With r2SCAN on r2SCAN+rVV10 geometries, we obtain for a Mo atom (in ClMoO2; bonded to 2 O and Cl, and to 3 Mo of the surface) of reacted MoO2Cl2 (split into ClMo (on Mo), 2 × O (on Mo) and Cl (on Mo)) on uncovered (110) face of molybdenum (coverage 0.89 × 10¹⁴ cm⁻²) (remark: other products may be lower) a Bader charge of Mo (ground state) of 0.92 e, a Bader charge of Mo (with the core hole, counting its charge) of 0.53 e and an adsorbate's gain of Bader electrons with the core hole (which overstates the charge transfer) of 1.28.